Simulation summary

* bare Ni(111), ordered monolayer of the phosphonic acid C8H19O3P (R-PO(OH)2 → RPO3* + H2, R = octyl), 3.85 molecules per nm², 1 per cell: optB88-vdW on rev-vdW-DF2 geometries (remark: this kind of calculation missed its lab check; such changes were mostly too negative; noisy by about 0.05 eV) ΔΦ -0.64 eV
* bare Ta(110), ordered monolayer of the phosphonic acid C11H26NO3P (R-PO(OH)2 → RPO3H* + ½ H2, R = 11-aminoundecyl), 5.21 molecules per nm², 2 per cell: optB88-vdW on rev-vdW-DF2 geometries (remark: this kind of calculation missed its lab check; such changes were mostly too negative; noisy by about 0.05 eV) ΔΦ -3.04 eV
* bare hexagonal La₂O₃(0001), ordered monolayer of the carboxylic acid C11H5F17O2 (R-COOH → RCOO* + H*, R = 1H,1H,2H,2H-perfluorodecyl, H* on a surface anion), 1-molecule cell, 2.49 molecules/nm²: r2SCAN+rVV10 on rev-vdW-DF2 geometries (remark: this kind of calculation missed its lab check; such changes were mostly too negative; includes a rearrangement of the surface) vacuum level shift ΔE_vac on coating, excluding band bending 0.49 eV
* clean Ir(111), ordered monolayer of the amine C8H19N (R-NH2 → RNH2*, R = octyl), 1-molecule cell, 5.24 molecules/nm²: r2SCAN+rVV10 on rev-vdW-DF2 geometries (remark: this kind of calculation missed its lab check; such changes were mostly too negative) ΔΦ -3.72 eV
* bare Rh(111), ordered monolayer of the phosphonic acid C18H39O3P (R-PO(OH)2 → RPO3H* + ½ H2, R = octadecyl), 4.6 molecules per nm², 2 per cell: rev-vdW-DF2 (remark: this kind of calculation missed its lab check; such changes were mostly too negative) ΔΦ -1.52 eV
* bare Pd(111), ordered monolayer of the thiol C10H5F17S (R-SH → RS* + ½ H2, R = 1H,1H,2H,2H-perfluorodecyl), 3.05 molecules per nm², 1 per cell: optB88-vdW on rev-vdW-DF2 geometries (remark: this kind of calculation missed its lab check; r2SCAN+rVV10's magnetism here may be an artefact; such changes were mostly too negative; noisy by about 0.05 eV) ΔΦ 0.06 eV
* pristine m-ZrO₂(001), ordered monolayer of the sulfonic acid C8H18O3S (R-SO3H → RSO3* + H*, R = octyl, H* on a surface anion), 2-molecule cell, 2.48 molecules/nm²: rev-vdW-DF2 (remark: this kind of calculation missed its lab check; such changes were mostly too negative; the surface may rebuild to a lower form; includes a rearrangement of the surface) vacuum level shift ΔE_vac on coating, excluding band bending -1.05 eV
* unfunctionalized NiAl(110), ordered monolayer of the thiol C7H8S (R-SH → RS* + ½ H2, R = benzyl), 2-molecule cell, 3.46 molecules/nm²: rev-vdW-DF2 (remark: this kind of calculation missed its lab check; such changes were mostly too negative) ΔΦ -1.01 eV
* unfunctionalized ZrN(100), ordered monolayer of the phosphonic acid C8H19O3P (R-PO(OH)2 → RPO3H* + ½ H2, R = octyl), 1-molecule cell, 3.18 molecules/nm²: BEEF-vdW on rev-vdW-DF2 geometries (remark: this kind of calculation missed its lab check; such changes were mostly too negative) ΔΦ 0.24 eV
* 4H-polytype SiC(0001) with every topmost Si atom bearing one OH, ordered monolayer of the aminosilane C15H33NSi (O-H* + R-SiMe2(NMe2) → O-SiMe2R* + HNMe2, R = undec-10-enyl), 1-molecule cell, 2.04 molecules/nm²: optB88-vdW on rev-vdW-DF2 geometries (remark: this kind of calculation missed its lab check; on the hexagonally stacked one of this polytype's two terraces; such changes were mostly too negative; the uncoated slab has two close forms, which differ in work function; the reference surface relaxed to a lower form) vacuum level shift ΔE_vac on coating, excluding band bending -0.31 eV
* bare RuAl(110), ordered monolayer of the thiol C7H8S (R-SH → RS* + ½ H2, R = benzyl), 3.99 molecules per nm², 2 per cell: r2SCAN+rVV10 on rev-vdW-DF2 geometries (remark: this kind of calculation missed its lab check; r2SCAN+rVV10's magnetism here may be an artefact; such changes were mostly too negative) ΔΦ -1.11 eV
* bare tetragonal SrTiO3(001), TiO2-ended, ordered monolayer of the phosphonic acid C10H6F17O3P (R-PO(OH)2 → RPO3H* + H*, R = 1H,1H,2H,2H-perfluorodecyl, H* on a surface anion), 1-molecule cell, 3.3 molecules/nm²: rev-vdW-DF2 (remark: this kind of calculation missed its lab check; such changes were mostly too negative) vacuum level shift ΔE_vac on coating, excluding band bending 0.96 eV
* OH-covered (0001) face of α-Al₂O₃ bearing 15.3 bridging OH groups per square nanometre, ordered monolayer of the aminosilane C15H36N2Si (O-H* + R-SiMe2(NMe2) → O-SiMe2R* + HNMe2, R = 11-aminoundecyl), 2-molecule cell, 2.04 molecules/nm²: optB88-vdW on rev-vdW-DF2 geometries (remark: this kind of calculation missed its lab check; such changes were mostly too negative) vacuum level shift ΔE_vac on coating, excluding band bending 0.09 eV
* unpassivated (110) face of rutile-structured SnO₂, ordered monolayer of C6H6O (R-OH → RO* + H*, R = phenyl, H* on a surface anion), 2-molecule cell, 4.66 molecules/nm²: r2SCAN+rVV10 on rev-vdW-DF2 geometries (remark: this kind of calculation missed its lab check; sensitive to the slab's thickness; such changes were mostly too negative; may be far off, as the layer closes the slab's gap) vacuum level shift ΔE_vac on coating, excluding band bending -2.28 eV
* bare Al(111), ordered monolayer of the phosphonic acid C6H2F5O3P (R-PO(OH)2 → RPO3H* + ½ H2, R = pentafluorophenyl), 2.9 molecules per nm², 1 per cell: r2SCAN+rVV10 on rev-vdW-DF2 geometries (remark: this kind of calculation missed its lab check; such changes were mostly too negative; a thicker slab binds a little more weakly) ΔΦ -0.46 eV
* unpassivated (110) face of rutile-structured TiO₂, ordered monolayer of the carboxylic acid C13H23F3O2 (R-COOH → RCOO* + H*, R = 12,12,12-trifluorododecyl, H* on a surface anion), 1-molecule cell, 2.61 molecules/nm²: optB88-vdW on rev-vdW-DF2 geometries (remark: this kind of calculation missed its lab check; sensitive to the slab's thickness; such changes were mostly too negative) vacuum level shift ΔE_vac on coating, excluding band bending -0.34 eV